Computed values

MACE-MPA-0 (machine-learned potential) predicts that Al2Sc2GaYN6 (C2) has a Hill shear modulus of 91.08 GPa, a VRH Young's modulus of 236.2 GPa, a Γ-point frequency of the computational cell's topmost phonon branch of 649.3 cm-1 and an energy of mixing ΔE_mix (reference states: YScAlN3 and GaScAlN3, both in space group Imm2) of -5.722 meV/atom.
Experimentally, MgSiO3 (perovskite (GdFeO3 type), Pnma) has a shear modulus of 184.2 GPa (Hill average). Experimentally, MgSiO3 (phase not stated) has a Young's modulus of 90 GPa (ceramic). MACE-MPA-0 (machine-learned potential) gives MgSiO3 (magnesium metasilicate) (C2/m) a Hill shear modulus of 57.33 GPa and a VRH Young's modulus of 154.6 GPa.
SevenNet-0 (machine-learned potential) predicts that ZnNiMn2 (P4/mmm) has a Hill shear modulus of 49.39 GPa, a VRH Young's modulus of 130.9 GPa, a C11 of 200.6 GPa, a C12 of 136.7 GPa, a C13 of 78.33 GPa and a C33 of 162.9 GPa.
PET-OMat-S (machine-learned potential) predicts that ordered AlP0.5Sb0.5 (Pmm2) has a Hill shear modulus of 34.87 GPa, a VRH Young's modulus of 87.92 GPa, a ν_VRH of 0.261, an empirical Vickers hardness estimate of 5.265 GPa, a longitudinal wave velocity of the polycrystalline aggregate of 5.614 km s⁻¹ and a polycrystalline transverse sound velocity of 3.194 km s⁻¹.
PBEsol predicts that Sn3STe2 (P-3m1) (remark: doubtful) has a Hill shear modulus of 30.23 GPa, a VRH Young's modulus of 75.70 GPa, a C11 of 90.34 GPa, a C12 of 26.61 GPa, a C13 of 38.54 GPa and a C33 of 70.28 GPa.
PET-MAD-S 1.6 (machine-learned potential) gives ordered Sr0.5Ca1.5HgSn (P-4m2) a Hill shear modulus of 35.31 GPa, a VRH Young's modulus of 82.32 GPa, a Γ-point frequency of the computational cell's topmost phonon branch of 204.2 cm-1, an energy of mixing ΔE_mix (reference states: Sr2HgSn and Ca2HgSn, both in space group Fm-3m) of 8.497 meV/atom, a ν_VRH of 0.166 and a longitudinal wave velocity of the polycrystalline aggregate of 3.814 km s⁻¹.
PET-MAD-S 1.6 (machine-learned potential) predicts that NaCsF3 (Pm-3m) has a Hill shear modulus of 8.37 GPa, a VRH Young's modulus of 22.85 GPa, a Γ-point frequency of the computational cell's topmost phonon branch of 332.4 cm-1, a ν_VRH of 0.365, a longitudinal wave velocity of the polycrystalline aggregate of 3.148 km s⁻¹ and a polycrystalline transverse sound velocity of 1.451 km s⁻¹.
PET-MAD-S 1.6 (machine-learned potential) predicts that ordered Cs1.5K0.5Se3 (Cm) has a Hill shear modulus of 6.29 GPa, a VRH Young's modulus of 16.07 GPa, a Γ-point frequency of the computational cell's topmost phonon branch of 249.6 cm-1, an energy of mixing ΔE_mix (reference states: Cs2Se3 and K2Se3, both in space group Cmc21) of 17.52 meV/atom, a ν_VRH of 0.277 and a longitudinal wave velocity of the polycrystalline aggregate of 2.246 km s⁻¹.
MACE-MPA-0 (machine-learned potential) predicts that Al2Ga2GeO8 (C2/m) has a Hill shear modulus of 86.31 GPa, a VRH Young's modulus of 218.2 GPa, a ν_VRH of 0.264, a longitudinal wave velocity of the polycrystalline aggregate of 7.535 km s⁻¹, a polycrystalline transverse sound velocity of 4.266 km s⁻¹ and a θ_D from elastic constants of 642.7 K.
PET-OMat-S (machine-learned potential) gives ordered Hf0.8Ti0.2N (R-3m) a Hill shear modulus of 143.8 GPa, a VRH Young's modulus of 362.1 GPa, a C11 of 428.1 GPa, a C12 of 145.8 GPa, a C13 of 173.1 GPa and a C33 of 410.1 GPa.
PET-MAD-S 1.6 (machine-learned potential) gives Al7Mg (R-3m) a Hill shear modulus of 37.30 GPa, a VRH Young's modulus of 96.32 GPa, a C11 of 127.3 GPa, a C12 of 53.43 GPa, a C13 of 48.99 GPa and a C33 of 134.2 GPa.
SevenNet-l3i5 (machine-learned potential) predicts that Ir3Ni (Pm-3m) has a Hill shear modulus of 110.8 GPa, a VRH Young's modulus of 298.4 GPa, a Γ-point frequency of the computational cell's topmost phonon branch of 180.6 cm-1, an enthalpy of mixing ΔH_mix with respect to pure Fm-3m iridium and Fm-3m nickel of 22.00 meV/atom, a ν_VRH of 0.346 and a longitudinal wave velocity of the polycrystalline aggregate of 4.933 km s⁻¹.
EAM (force field) gives WTa (Pm-3m) a Hill shear modulus of 103.2 GPa, a VRH Young's modulus of 271.1 GPa, an enthalpy of mixing ΔH_mix with respect to pure Im-3m tantalum and Im-3m tungsten of 8.893 meV/atom, a ν_VRH of 0.314, a longitudinal wave velocity of the polycrystalline aggregate of 4.590 km s⁻¹ and a polycrystalline transverse sound velocity of 2.390 km s⁻¹.
GFN1-xTB (tight binding) predicts that ordered Si0.125Ge0.875 (P-43m) has a Hill shear modulus of 35.03 GPa, a VRH Young's modulus of 90.30 GPa, an enthalpy of mixing ΔH_mix with respect to pure Fd-3m silicon and Fd-3m germanium of -19.05 meV/atom, a ν_VRH of 0.289, an empirical Vickers hardness estimate of 5.290 GPa and a longitudinal wave velocity of the polycrystalline aggregate of 5.045 km s⁻¹.
LDA predicts that InGaS3 (R32) has a Hill shear modulus of 29.23 GPa, a VRH Young's modulus of 79.36 GPa, a C11 of 147.6 GPa, a C12 of 85.28 GPa, a C13 of 58.52 GPa and a C33 of 139.0 GPa.
PBEsol predicts that GaIn2As2Sb (Cm) has a Hill shear modulus of 27.51 GPa, a VRH Young's modulus of 70.50 GPa, a ν_VRH of 0.281, an empirical Vickers hardness estimate of 4.154 GPa, a longitudinal wave velocity of the polycrystalline aggregate of 4.021 km s⁻¹ and a polycrystalline transverse sound velocity of 2.217 km s⁻¹.
MACE-MPA-0 (machine-learned potential) gives TiMo3N4 (P63/mmc) a Hill shear modulus of 177.5 GPa, a VRH Young's modulus of 461.5 GPa, a C11 of 606.6 GPa, a C12 of 259.6 GPa, a C13 of 247.1 GPa and a C33 of 752.6 GPa.
SevenNet-l3i5+D3(BJ) (machine-learned potential) predicts that GaAl4As4P (I-4) has a Hill shear modulus of 31.22 GPa, a VRH Young's modulus of 82.54 GPa, a C11 of 111.8 GPa, a C12 of 55.76 GPa, a C13 of 64.44 GPa and a C33 of 102.8 GPa.
MACE-MPA-0 (machine-learned potential) predicts that Ti2HfN3 (P-3m1) has a Hill shear modulus of 150.0 GPa, a VRH Young's modulus of 376.1 GPa, a C11 of 454.3 GPa, a C12 of 150.0 GPa, a C13 of 165.8 GPa and a C33 of 422.1 GPa.
PET-OMAD-S (machine-learned potential) gives Te3Se (Im-3m) a Hill shear modulus of 9.45 GPa and a VRH Young's modulus of 26.83 GPa.
MACE-MPA-0 (machine-learned potential) gives CuCo (P-6m2) a Hill shear modulus of 59.22 GPa, a VRH Young's modulus of 158.4 GPa, a C11 of 278.5 GPa, a C12 of 175.1 GPa, a C13 of 74.32 GPa and a C33 of 273.1 GPa.
PET-MAD-S 1.6 (machine-learned potential) gives PtPd3Ge2Si2 (Pm) a Hill shear modulus of 57.53 GPa, a VRH Young's modulus of 151.7 GPa, a Γ-point frequency of the computational cell's topmost phonon branch of 362.1 cm-1 and an energy of mixing ΔE_mix (reference states: Pd2GeSi and Pt2GeSi, both in space group Pmn21) of -14.19 meV/atom.
EAM (force field) predicts that Fe4Ni3 (C2/m) has a Hill shear modulus of 80.58 GPa, a VRH Young's modulus of 213.0 GPa, a ν_VRH of 0.322, a longitudinal wave velocity of the polycrystalline aggregate of 6.037 km s⁻¹, a polycrystalline transverse sound velocity of 3.096 km s⁻¹ and a θ_D from elastic constants of 460.5 K.
MACE-MPA-0 (machine-learned potential) gives NbTiGe4 (F222) a Hill shear modulus of 103.3 GPa, a VRH Young's modulus of 253.9 GPa, a ν_VRH of 0.229, a longitudinal wave velocity of the polycrystalline aggregate of 6.326 km s⁻¹, a polycrystalline transverse sound velocity of 3.750 km s⁻¹ and a θ_D from elastic constants of 488.2 K.